Calculations on an H atom (neighbours Ga at 1.61 Å (which has 4 O), Zn at 1.71 Å (4 O); nearest O at 2.35 and 2.68 Å) at interstitial H (charge -1; as H on metal; nearest metals Ga at 1.6 Å, Zn at 1.7 Å, Ga at 3.1 Å, Ga at 3.1 Å and Ga at 3.1 Å) in amorphous InGaZnO4 of low density (5.53 g/cm³) with LAK on r2SCAN geometries (remark: such values missed their lab check, which had only other elements; a learned potential made the glass; usually not the lowest form at this charge) yield a C_Q(²H) of 0.087 MHz and an asymmetry parameter of the nuclear quadrupole interaction of 0.27. With optB88-vdW//r2SCAN+rVV10, we obtain for a full inhibitor layer of (dimethylamino)dimethyl(octyl)silane (bound by SiMe2(nOct)(NMe2) → SiC12H28N* + ½ H2) on bare Mo(110) (1.54 nm² cell, 2.6 molecules per nm²) (remark: r2SCAN+rVV10 missed its lab check on layers' densities and losses) a mean reaction energy per molecule of -1.50 eV and a reaction energy of re-inserting the least stable molecule into the layer of -0.96 eV. Calculations on the etch step (*Si)(*SiH)2SiH + HF(g) → (*Si)(*SiH)SiHF + *SiH2 (HF breaking the Si-Si chain bond) on (110) surface of silicon with every outermost atom terminated by a single hydrogen atom (1.25 nm² cell) with transition-state theory on HSE06-D3(BJ)//r2SCAN+rVV10 (remark: r2SCAN+rVV10 missed its lab check on barriers) yield a log10 of the forward rate per vacant site (s⁻¹) from the gas at a reactant partial pressure of 1 Torr and 25 °C of -28.0, a log10 of the forward rate per vacant site (s⁻¹) from the gas at a reactant partial pressure of 1 Torr and 250 °C of -14.5, a log10 of the forward rate per vacant site (s⁻¹) from the gas at a reactant partial pressure of 1 Torr and 600 °C of -7.2 and a log10 of the rate constant in s⁻¹ for reaction from the adsorbed state at 25 °C of -21.2. Calculations on an In atom (bonded to 6 O; 3.74 Å from the defect) at an O vacancy holding one H (charge -1; as H on metal; the missing O was bonded to 1 In and 2 Ga; nearest metals Ga at 1.6 Å, Ga at 2.2 Å, In at 2.5 Å, Ga at 2.7 Å and Ga at 3.5 Å) in amorphous phase of In-Ga-Zn-O with 2:3:1 cation stoichiometry with HSE06 on r2SCAN geometries (remark: such values missed their lab check, which had only other elements; a learned potential made the glass; it may ionize in a larger cell; metals trap two of the electrons, and in HSE06 such forms are almost never as stable as charge +1) yield a ¹¹⁵In C_Q of 318 MHz. Calculations on the reaction O-H* + AlH3(NMe3) → O-AlH2(NMe3)* + H2 (AlH3(NMe3) = trihydrido(trimethylamine)aluminium) on methylated amorphous SiO2 (a model of SiOCH), with 2.8 Si-CH3 and 1.4 OH per nm² (1.45 nm² cell, gas at 10 Pa) with transition-state theory on optB88-vdW//r2SCAN+rVV10 (remark: r2SCAN+rVV10 missed its lab check on sticking probabilities; one patch of a glass that a learned potential made; the slab may have a lower form) yield a lg(r_net / s⁻¹) per site, competing pathways excluded, T = 150 °C of 3.9, a lg(r_net / s⁻¹) per site, competing pathways excluded, T = 250 °C of 3.1, a lg(r_net / s⁻¹) per site, competing pathways excluded, T = 350 °C of 2.6 and a lg(r_net / s⁻¹) per site, competing pathways excluded, T = 450 °C of 2.2. Calculations on the point defect Si_N in h-boron nitride [P6_3/mmc] with HSE06 (remark: not checked against measurements) yield a ZPL energy for electron capture by the 0 charge state of 2.56 eV, a lattice reorganization energy λ (e⁻ capture, initial q = 0) of 0.64 eV, a mean phonon energy E_ph for capture of an electron by the 0 charge state of 99 meV, a lower bound on the Huang–Rhys factor S for electron capture in charge state 0 of 6.5, a classical nonradiative multiphonon (NMP) barrier for electron capture in charge state 0 of 1.43 eV and a luminescence band maximum for radiative capture of an electron by the defect with charge 0 of 1.92 eV. Calculations on an O vacancy with 2 added H near the a-SiO2/a-InGaZnO4 interface (model 2) (1.3 Å into the amorphous InGaZnO4 from interface 2) with HSE06 (remark: one site in one model; a lower structure may be missing; not checked against measurements) yield a binding energy of 2 H atoms relative to separate interstitials 5.0 Å into amorphous InGaZnO4 (positive if bound), Fermi level at the amorphous InGaZnO4 conduction-band edge of 0.49 eV. Calculations on a C atom (bonded to 3 H and C; 2.9 Å above the adsorbate-free surface's top heavy atom) of intact adsorbed AlEt3 on clean (0001) face of Al2O3 in the alpha phase (coverage 0.73 per nm²) with r2SCAN ΔSCF on r2SCAN+rVV10 geometries (remark: not checked against measurements; at best metastable, as a reacted form is lower) yield a C 1s binding energy shift relative to C bonded to 3 H and C in gas-phase AlEt3 of -0.64 eV, an initial-state part of the C 1s shift (relative to C bonded to 3 H and C in gaseous AlEt3) of 0.32 eV and a final-state (screening) part of the C 1s shift (relative to C bonded to 3 H and C in gaseous AlEt3) of -0.96 eV. Calculations on the CCHCH2CCCH2CH2CO* + O* → CCHCHCCCH2CH2CO* + OH* step on the (0001) surface of Ru with harmonic transition-state theory on rev-vdW-DF2 (remark: this method missed its lab check on barriers) yield a log10(k_f/s⁻¹) at 200 °C, per site at unit coverages of -0.8, a log10(k_f/s⁻¹) at 300 °C, per site at unit coverages of 1.7, a log10(k_f/s⁻¹) at 400 °C, per site at unit coverages of 3.4 and a base-10 logarithm of the per-site reverse rate constant in s⁻¹ at 300 °C and unit coverages of 4.9. With HSE06 ΔSCF on r2SCAN+rVV10 geometries, we obtain for a Ta atom (bonded to 5 Cl, and to N of the surface) of intact adsorbed TaCl5 on NH2- and NH-covered beta-phase Si3N4(0001) (6.0 and 6.0 per nm², respectively) (coverage 0.67 per nm²) (remark: not checked against measurements; a bond of the surface opens; less sure, as electrons probably drifted into a level that the hole pulls down; less sure for a transition metal in a compound) a Ta 4f7/2 CLS relative to Ta coordinated to 5 Cl in an isolated TaCl5 molecule of -3.87 eV. With HSE06 ΔSCF on r2SCAN+rVV10 geometries, we obtain for a surface Mg atom (bonded to 5 O, and to N of the adsorbate; level with the adsorbate-free surface's top heavy atom) beside intact adsorbed trisilylamine on bare MgO(100) (coverage 0.71 per nm²) (remark: its lab check passed, but had no case like this; at best metastable, as a reacted form is lower) a ΔE_B(Mg 2p3/2) relative to the substrate line of 0.63 eV. Calculations on electron-impact ion-pair formation from gas-phase ZrHCl3 giving ZrCl3⁺ and H⁻ with ωB97M-V//ωB97X-D3(BJ) (remark: not checked against measurements) yield a thermochemical threshold at 0 K of 10.04 eV. Calculations on a free-standing (100) film of 6 cation layers cut from polar orthorhombic (Pca21) HfO2 (polar axis c, with 1 HF taken up on each face per 25 Å² cell) with r2SCAN+rVV10 (remark: the same calculation in HSE06 missed its lab check; sensitive to the arrangement of H; the k-mesh can miss a band edge) yield an ionisation energy from the bulk band edge (mean of both faces) of 8.08 eV. Calculations on vanadium incorporated on the zinc sublattice in zincite (zinc(II) oxide) (charge +2, spin 1/2, about Cs symmetry) with HSE06 yield a total oxygen spin population of 0.04 electrons, a total vanadium spin population of 0.94 electrons and a total zinc spin population of 0.02 electrons. Calculations on a Ga atom (bonded to 4 O; 2.89 Å from the defect) at an O vacancy (charge +2; the missing O was bonded to 1 In and 3 Ga; nearest metals In at 2.0 Å, Ga at 2.3 Å, Ga at 2.5 Å, Ga at 2.6 Å and Ga at 2.9 Å) in amorphous ternary oxide containing indium and gallium in a mole ratio of 1 to 1 with LAK on r2SCAN geometries (remark: such values missed their lab check; a learned potential made the glass) yield a ⁷¹Ga NMR quadrupolar coupling parameter C_Q of 32.9 MHz. With HSE06, we obtain for the point defect Li_Ga in wurtzite gallium(III) nitride (charge +1, spin 3/2, about Cs symmetry, nucleus: Ga with 4 N at 1.92 to 1.96 Å, 3.84 Å from the atom with the most spin, mean of 3 alike) (remark: a lower, rearranged state exists; the ground state is unsure) a nuclear quadrupole coupling constant (NQCC) of gallium-69 of -9.83 MHz, a nuclear quadrupole coupling asymmetry η of 0.29, a Voronoi spin population of the atom of -0.002 electrons, a s-projected spin magnetization within the atom's PAW sphere of -0.002 electrons and an atomic d spin population ρ_d (PAW sphere) of 0.003 electrons. With scalar-relativistic CCSD(T), we obtain for a free pair of neutral argon and cobalt atoms (lowest electronic state found, classical scattering by the repulsive part of the potential, by centre-of-mass energy) (remark: not checked against measurements; less sure, as one determinant describes the pair poorly) a σ_m at 100 eV of 3.05 Å², a σ_m at 300 eV of 1.79 Å², a σ_m at 1000 eV of 0.958 Å² and a σ_m at 3000 eV of 0.456 Å². With rev-vdW-DF2 on r2SCAN+rVV10 geometries, we obtain for Sn adatom on a free-standing 1T-SnS2 monolayer with a nearest-neighbour S divacancy across the layer, one vacancy in the top and one in the bottom face (remark: not checked against measurements; a trap on the path costs more to leave) a penetration barrier through the sheet from the landing site of 1.08 eV. With rev-vdW-DF2, we obtain for C4* (star) → CCC* + C* on CoSi2(111) (Si-terminated) (star-C4: three bare carbon atoms around a fourth) (remark: the surface itself rearranges) a C···C distance in the TS, breaking bond of 1.84 Å, an abs(ν_imag) at the TS, rigid slab of 459 cm⁻¹, a net adsorbate charge at the transition state from Bader analysis of -3.57 e and a ZPE correction to E_a,fwd of -0.07 eV. With DD-r2SCAN, we obtain for a vacancy of Si in zinc-blende SiGe [F-43m] (an ordered alloy, net spin 1 μB at charge +1 and 0 μB at charge 0) (remark: the spin is unsure; a lower electronic state was found; other motions may carry the capture; from an extrapolated curve; such barriers missed their lab check, and real ones can be far lower) a non-radiative electron-capture barrier by Marcus theory, starting from charge state +1 of 0.71 eV. With r²SCAN, we obtain for a pair of oxygen interstitials in copper (Cu) [Fm-3m] (108-site supercell, 2.54 Å apart, sharing 2 host neighbours, each O beside 6 Cu) (remark: not checked against measurements) a binding energy (positive for attraction) of 0.344 eV. With r²SCAN, we obtain for an O atom (neighbours In at 2.15 Å (which has 5 O), In at 2.16 Å (5 O), In at 2.30 Å (6 O), In at 2.33 Å (6 O); 1.95 Å from the defect) at an O vacancy (charge +2; the missing O was bonded to 4 In; nearest metals In at 2.0 Å, In at 2.2 Å, In at 2.3 Å, In at 3.0 Å and Ga at 3.2 Å) in amorphous ternary oxide containing indium and gallium in a mole ratio of 3 to 1 (remark: not checked against measurements; a learned potential made the glass; without the cell's charged background, about 0.2 eV higher per unit of positive charge; with the core hole its sign may differ) an initial-state O 1s core-level binding energy shift relative to the O average in the defect-free film of 0.60 eV and an O 1s binding energy shift in the initial-state approximation, relative to the same atom without the defect of 1.09 eV. With r2SCAN+rVV10, we obtain for a free-standing (-101) film of 16 cation layers cut from monoclinic (P21/c) ZrO2 (bare) (remark: not checked against measurements) a layer-averaged cation Bader charge (cation layer 7 from the surface, mean of top and bottom) of 2.67 e and a layer-averaged cation Bader charge (cation layer 8 from the surface, mean of top and bottom) of 2.67 e.